{"formula": "Hg3Zn5S4Te4", "sg": "Pm", "case": "neutral Hg vacancy (next to 4 S), 32-atom cell, from the pure elements", "xc": "r2SCAN+rVV10+SOC", "remark": "doubtful: it includes the strain energy of another functional's geometry", "energy of formation [eV]": 1.79}
{"formula": "CaSrNI", "sg": "No. 186", "case": "point defect V_N^{×}, relative to the pure elements, supercell of 32 atoms", "xc": "PET-OMat-S+D3(BJ) (machine-learned potential)", "energy of formation [eV]": 3.17}
{"formula": "GaNiCe", "sg": "No. 189", "case": "point defect V_Ga^{×}, relative to the pure elements, supercell of 27 atoms", "xc": "r2SCAN+SOC", "remark": "doubtful: it includes the strain energy of another functional's geometry", "energy of formation [eV]": 2.50}
{"formula": "Al8Fe4Lu", "sg": "No. 139", "case": "point defect Al_Fe^{×}, relative to the pure elements, supercell of 26 atoms", "xc": "vdW-DF-C09", "remark": "doubtful: it includes the strain energy of another functional's geometry", "energy of formation [eV]": 0.66}
{"formula": "BiInAg", "sg": "No. 216", "case": "point defect V_Ag^{×}, relative to the pure elements, supercell of 24 atoms", "xc": "HSE", "remark": "doubtful: it includes the strain energy of another functional's geometry", "energy of formation [eV]": 0.12}
{"formula": "ZnAuY2", "sg": "No. 225", "case": "point defect Zn_Au^{×}, relative to the pure elements, supercell of 32 atoms", "xc": "GGA-PBEsol", "energy of formation [eV]": 1.00}
{"formula": "PtTaSSe3", "sg": "No. 156", "case": "point defect H_i^{×}, relative to the pure elements, supercell of 24 atoms", "xc": "OFR2", "remark": "doubtful: it includes the strain energy of another functional's geometry", "energy of formation [eV]": 0.27}
{"formula": "SnPb2S2Te", "sg": "No. 156", "case": "point defect S_i^{×}, relative to the pure elements, supercell of 36 atoms", "xc": "rMS-RPBEl", "remark": "doubtful: it includes the strain energy of another functional's geometry", "energy of formation [eV]": 1.03}
{"formula": "Ga6P4AsSb", "sg": "No. 6", "case": "point defect P_Ga^{×} (site 1 of 6), relative to the pure elements, supercell of 24 atoms", "xc": "HSE", "remark": "doubtful: it includes the strain energy of another functional's geometry", "energy of formation [eV]": 3.05}
{"formula": "Nb2Ta3N5", "sg": "No. 187", "case": "point defect V_N^{×} (next to 6 Nb), relative to the pure elements, supercell of 40 atoms", "xc": "r2SCAN+SOC", "energy of formation [eV]": 4.87}
{"formula": "Sn4PdRhCa2", "sg": "No. 38", "case": "point defect Sn_Pd^{×}, relative to the pure elements, supercell of 32 atoms", "xc": "r2SCAN+SOC", "remark": "doubtful: it includes the strain energy of another functional's geometry", "energy of formation [eV]": 2.21}
{"formula": "Sr2Pt4NiGa3", "sg": "P-4m2", "case": "neutral Ni interstitial, 30-atom cell, from the pure elements", "xc": "GGA-PBEsol", "energy of formation [eV]": 1.41}
{"formula": "SnTi2ZrS8", "sg": "No. 10", "case": "point defect Sn_i^{×}, relative to the pure elements, supercell of 24 atoms", "xc": "rVV10", "energy of formation [eV]": 0.36}
{"formula": "Ga4CuPd3Y2", "sg": "No. 115", "case": "point defect V_Ga^{×} (site 1 of 3), relative to the pure elements, supercell of 30 atoms", "xc": "PET-MAD-S 1.6 (machine-learned potential)", "remark": "doubtful: it relaxed to a cell whose proportions differ from the given one's by over 8%", "energy of formation [eV]": 1.13}
{"formula": "Hf2SnGeO8", "sg": "Cmm2", "case": "neutral Sn-on-Ge antisite, 48-atom cell, from the pure elements", "xc": "GGA-PBEsol", "energy of formation [eV]": -0.13}
{"formula": "CaRu2O6", "sg": "P-31m", "case": "neutral O vacancy, 27-atom cell, from the pure elements", "xc": "BLYP", "remark": "doubtful: it includes the strain energy of another functional's geometry", "energy of formation [eV]": 2.57}
{"formula": "HgAcO6I", "sg": "No. 149", "case": "point defect Hg_i^{×}, relative to the pure elements, supercell of 27 atoms", "xc": "SevenNet-0 (machine-learned potential)", "energy of formation [eV]": 1.88}
{"formula": "AuPdLa2Mg4", "sg": "No. 38", "case": "point defect N_i^{×}, relative to the pure elements, supercell of 32 atoms", "xc": "TM", "remark": "doubtful: it includes the strain energy of another functional's geometry", "energy of formation [eV]": -1.36}
{"formula": "Si5CGe4", "sg": "No. 82", "case": "point defect V_C^{×}, relative to the pure elements, supercell of 40 atoms", "xc": "HSE", "remark": "doubtful: it includes the strain energy of another functional's geometry", "energy of formation [eV]": 2.83}
{"formula": "Ga5InAsSb5", "sg": "No. 3", "case": "point defect V_Ga^{×} (site 2 of 3), relative to the pure elements, supercell of 24 atoms", "xc": "MACE-MPA-0 (machine-learned potential)", "energy of formation [eV]": 1.44}
{"formula": "cotunnite-type CaH2", "sg": "Pnma", "case": "neutral He interstitial, 24-atom cell, Ca-rich", "xc": "BLYP", "remark": "doubtful: it includes the strain energy of another functional's geometry", "energy of formation [eV]": 1.47}
{"formula": "Ga2CuIr2FeHf2", "sg": "No. 115", "case": "point defect V_Ir^{×} (site 1 of 2), relative to the pure elements, supercell of 32 atoms", "xc": "r2SCAN+rVV10", "remark": "doubtful: it includes the strain energy of another functional's geometry", "energy of formation [eV]": 2.27}
{"formula": "PdAu9Ag2", "sg": "P4/mmm", "case": "neutral Ag vacancy, 24-atom cell, from the pure elements", "xc": "r²SCAN", "energy of formation [eV]": 0.70}
{"formula": "SrBaTe2", "sg": "No. 166", "case": "point defect V_Te^{×}, relative to the pure elements, supercell of 28 atoms", "xc": "HSE", "remark": "doubtful: it includes the strain energy of another functional's geometry", "energy of formation [eV]": 4.67}
{"formula": "ZrTi2PdO", "sg": "I4/mcm", "case": "neutral Zr-on-Pd antisite, 30-atom cell, from the pure elements", "xc": "GGA-PBEsol", "energy of formation [eV]": 2.25}
{"formula": "NiZr2S4", "sg": "No. 8", "case": "point defect V_Zr^{×} (7-fold site), relative to the pure elements, supercell of 35 atoms", "xc": "MACE-MPA-0 (machine-learned potential)", "energy of formation [eV]": 4.78}
{"formula": "MnCr2Ti", "sg": "No. 216", "case": "point defect V_Ti^{×}, relative to the pure elements, supercell of 32 atoms", "xc": "GGA-PBEsol", "energy of formation [eV]": 3.79}
{"formula": "LiRbBr2", "sg": "No. 71", "case": "point defect Li_i^{×}, relative to the pure elements, supercell of 40 atoms", "xc": "WC", "remark": "doubtful", "energy of formation [eV]": 1.02}
{"formula": "SnGe7", "sg": "No. 6", "case": "point defect V_Ge^{×} (site 9 of 14), Ge-rich environment, 32 atoms per supercell", "xc": "DFT-LDA", "remark": "doubtful: it includes the strain energy of another functional's geometry", "energy of formation [eV]": 2.00}
{"formula": "MgInVCl6", "sg": "P312", "case": "neutral V interstitial, 27-atom cell, from the pure elements", "xc": "GGA-PBEsol", "energy of formation [eV]": -0.29}
{"formula": "AlGaBP3", "sg": "No. 8", "case": "point defect Li_i^{×}, relative to the pure elements, supercell of 36 atoms", "xc": "BLYP", "remark": "doubtful: it includes the strain energy of another functional's geometry", "energy of formation [eV]": 1.21}
{"formula": "AlGa4La5", "sg": "No. 123", "case": "point defect V_Al^{×}, relative to the pure elements, supercell of 40 atoms", "xc": "GGA-PBEsol", "energy of formation [eV]": 1.13}